Computed values

Li<sub>3</sub>V<sub>2</sub>(HPO<sub>4</sub>)<sub>2</sub>(PO<sub>4</sub>)<sub>2</sub> (P1), double counting: fixed, bands: r2scan, kelvin: 600, wavelength: 633 by r²SCAN+DMFT at 600 K with no U on the anions and a fixed double counting => reflectance at a wavelength of 633 nm from dynamical mean-field theory 11 %, DMFT-calculated linear absorption coefficient for 633 nm light 0.4 per μm, optical absorption edge of the insulator at α = 5 μm⁻¹ from dynamical mean-field theory 2.6 eV, DMFT-calculated solar absorptivity of the insulator at a film thickness of 200 nm 25 %